Calculated properties

At the r²SCAN+SOC level, free holes in monoclinic CdSbP in C2 (remark: The undoped crystal's own electrons and holes change the coefficient by 10 μV/K or more up to 10¹⁸ per cm³ at 600 K and up to 10¹⁹ at 900 K, and the second set's often at heavier doping and lower temperature too. Those values hang on the gap, and on giving electrons and holes the same relaxation time. r2SCAN usually makes a gap too narrow. HSE06 gives these bands a gap of 0.69 eV) shows an absolute Seebeck coefficient S(T = 300 K) at doping level N = 1e+18 cm⁻³ of 446 μV/K, an absolute Seebeck coefficient S(T = 300 K) at doping level N = 1e+19 cm⁻³ of 257 μV/K, an absolute Seebeck coefficient S(T = 300 K) at doping level N = 1e+20 cm⁻³ of 113 μV/K and an absolute Seebeck coefficient S(T = 300 K) at doping level N = 1e+21 cm⁻³ of 36 μV/K. At the r²SCAN+U and HSE06 level, monoclinic ScMnF₇ in P2₁ shows a highest longitudinal-optic (LO) polar mode frequency of 768 cm-1. At the r2SCAN meta-GGA level, monoclinic Pd₂BaS₄ in P2₁/m (600 K) shows an upper cut-off frequency enclosing 50% of the integrated spectral thermal conductivity κ(ω) for 100 nm grains of 47 cm-1 and an upper cut-off frequency enclosing 90% of the integrated spectral thermal conductivity κ(ω) for 100 nm grains of 162 cm-1. At the r²SCAN+U level, tetragonal PdNiMgF₆ in P4₂nm (300 K) shows an upper cut-off frequency enclosing 50% of the integrated spectral thermal conductivity κ(ω) for 100 nm grains of 83 cm-1 and an upper cut-off frequency enclosing 90% of the integrated spectral thermal conductivity κ(ω) for 100 nm grains of 191 cm-1. At the r2SCAN meta-GGA level, Ge3Si13 in P1 (remark: without LO-TO splitting) shows a highest Γ-point phonon frequency of 507 cm-1. According to PBEsol+U, orthorhombic RuYO₃ in Pnma has a wavenumber of the most intense infrared band of 582 cm-1, a maximum IR mode intensity of 769 km/mol, a combined IR intensity of all vibrational modes of 3745 km/mol and a highest longitudinal-optic (LO) polar mode frequency of 676 cm-1. At the r2SCAN meta-GGA level, half-Heusler PtDySb (300 K) shows a median mean free path of heat carriers of 24 nm, a median velocity of the phonons responsible for heat conduction of 1.8 km/s and a median lifetime of the phonons responsible for heat conduction of 13 ps. According to r2SCAN meta-GGA, CaLa2ZrO6 in R-3 has a dimensionless Fröhlich hole–phonon coupling constant of 5.14, a binding energy of the hole polaron of 313 meV and an average longitudinal optical (LO) phonon energy of 57 meV. According to r2SCAN meta-GGA, NaCd4P3 in R-3m has a wavenumber of the most intense infrared band of 154 cm-1, a maximum IR mode intensity of 1952 km/mol, a combined IR intensity of all vibrational modes of 4300 km/mol and a highest longitudinal-optic (LO) polar mode frequency of 303 cm-1. At the HSE06+SOC level, free holes in tetragonal InZn₂AgTe₄ in I4̄2m shows an absolute Seebeck coefficient S(T = 600 K) at doping level N = 1e+18 cm⁻³ of 545 μV/K, an absolute Seebeck coefficient S(T = 600 K) at doping level N = 1e+19 cm⁻³ of 350 μV/K, an absolute Seebeck coefficient S(T = 600 K) at doping level N = 1e+20 cm⁻³ of 174 μV/K and an absolute Seebeck coefficient S(T = 600 K) at doping level N = 1e+21 cm⁻³ of 59 μV/K. At the r2SCAN meta-GGA level, orthorhombic FeLaSi₂ in Cmcm shows an rms vibrational amplitude of lanthanum along a single axis at T = 0 K of 0.033 Å, an rms vibrational amplitude of iron along a single axis at T = 0 K of 0.043 Å and an rms vibrational amplitude of silicon along a single axis at T = 0 K of 0.051 Å. According to r²SCAN+U, orthorhombic CaV₂O₁₀P₂ in Fdd2 has a saturation magnetization of 0.14 T.